DFT results

We ran r2SCAN on Cd<sub>6</sub>HgMg<sub>5</sub>S<sub>6</sub>Te<sub>6</sub> (#157) and found that its volume per atom is 29 Å³ per atom.

When CuTe<sub>2</sub>Y (#156) is calculated with PBEsol, the volume per atom is 27 Å³ per atom.